Ga5In2P7 (R3m)
functional: DFT (PBE)
lattice parameter a: 3.982 angstrom
c: 68.53 angstrom

ZnMg3O4 (P2/m), Ga dopant on a Zn site (Ga_Zn), 1/4 substitution
functional: DFT (r2SCAN)
lattice parameter a: 5.196 angstrom
b: 3.002 angstrom
c: 9.962 angstrom
average of the 6 shortest interatomic distances from the doping site: 2.108 angstrom
change in cell volume per atom: 1.692 %

ruthenium, (10-10) surface slab, thickness t ≈ 12 Å
functional: DFT (PBE)
lattice parameter a: 2.719 angstrom
b: 4.294 angstrom
average nearest-neighbor distance: 2.636 angstrom
z_max − z_min of the atomic positions: 9.987 angstrom

MoW3Se6Te2 (P3m1), P dopant on a Se site (P_Se) (site 1 of 6), 5.56% P-doped
functional: rev-vdW-DF2
lattice parameter a: 3.361 angstrom
c: 26.45 angstrom
average of the 3 shortest interatomic distances from the doping site: 2.408 angstrom
change in cell volume per atom: -0.628 %

B2S2Te (P-3m1)
functional: PBE+D3(BJ)
lattice parameter a: 3.097 angstrom
c: 9.555 angstrom
mass per unit volume: 4.463 g/cm^3
average nearest-neighbor distance: 2.048 angstrom
mean interlayer d-spacing: 9.555 angstrom

SnHfS2Se2 (P2/m)
functional: PBE+D3(BJ)
lattice parameter a: 5.923 angstrom
b: 3.705 angstrom
c: 6.451 angstrom
mass per unit volume: 6.093 g/cm^3
average nearest-neighbor distance: 2.603 angstrom
Hf–neighbour distance averaged over the 6 closest atoms: 2.635 angstrom

NbTaZr2N4 (Pmm2), Sb dopant on a Nb site (Sb_Nb), 1/4 substitution
functional: DFT (r2SCAN)
lattice parameter a: 3.093 angstrom
b: 5.574 angstrom
c: 5.352 angstrom
average of the 6 shortest interatomic distances from the doping site: 2.371 angstrom
change in cell volume per atom: 2.056 %

Ti4O5 (I4/m), N dopant on an O site (N_O) (5-fold site), 1/20 substitution
functional: DFT (r2SCAN)
lattice parameter a: 6.598 angstrom
c: 4.139 angstrom
average of the 5 shortest interatomic distances from the doping site: 2.032 angstrom
change in cell volume per atom: -0.037 %

AgInSSe (R3m)
functional: DFT (PBEsol)
lattice parameter a: 3.853 angstrom
c: 19.05 angstrom

NbHfO4 (P-4m2), Y dopant on a Hf site (Y_Hf), 1/4 substitution
functional: DFT (PBEsol)
lattice parameter a: 3.556 angstrom
c: 5.114 angstrom
average of the 4 shortest interatomic distances from the doping site: 2.238 angstrom
change in cell volume per atom: 2.308 %

Ni3Cu2Al5 (P4/mmm)
functional: DFT (PBE)
lattice parameter a: 2.906 angstrom
c: 14.88 angstrom
mass per unit volume: 5.789 g/cm^3
average nearest-neighbor distance: 2.516 angstrom
smallest interatomic separation: 2.489 angstrom

TaAsP (C2/m)
functional: DFT (r2SCAN)
lattice parameter a: 9.087 angstrom
b: 3.342 angstrom
c: 7.697 angstrom
mass per unit volume: 9.288 g/cm^3
average nearest-neighbor distance: 2.541 angstrom
interaxial angle β in the conventional cell: 118.7 degrees